Simulation summary

When Nb substituting for W in ZrW4O12 (I4/mmm) (1 in 8) is calculated with vdW-DF2, the density of states within about 0.4 eV of the Fermi energy is 0.312 states/eV per atom.

When a two-dimensional crystal of orthorhombic MoSeTe (Pnnm) (1-layer slab) is calculated with r²SCAN, the conduction band minimum below the vacuum level is 3.69 eV.

When Te incorporated on the S sublattice in hexagonal ordered W0.25Mo0.75S0.5Se1.5 (P-6m2) (sublattice concentration 1/6) is calculated with HSE06+D3(BJ), the computed max. energy gap near EF is 1.094 eV and the computed energy gap between occupied and unoccupied states is 1.094 eV.

When the (110) surface of ZrIrCoZn (F-43m) (6.5 Å film) is calculated with HSE (remark: doubtful: it includes the strain energy of another functional's geometry), the surface energy per unit area is 2.33 J/m^2.

We ran r2SCAN-L on As substituting for P (8-fold site) in MgY2Rh4P3 (C222) (1 in 9) and found that its density of states within about 0.4 eV of the Fermi energy is 0.448 states/eV per atom.

We ran r²SCAN on tetragonal Cd4SnSe5 (I4/mmm) and found that its volume is 23.8 Å3/atom.

When a neutral Zn-site vacancy in rhombohedral ordered Mg0.5Zn0.5Al2O4 (R3m) (supercell size: 56 atoms) is calculated with WC, the net spin magnetization integrated over the cell is 2 μ_B and the highest spin magnetic moment among all atomic sites is 0.148 μ_B.

When rhombohedral Ni2CuAl4(11-20) (R3m) (t_film = 6.9 Å) is calculated with GGA-PBEsol, the density of states within about 0.2 eV of the Fermi energy is 0.550 states/eV per atom.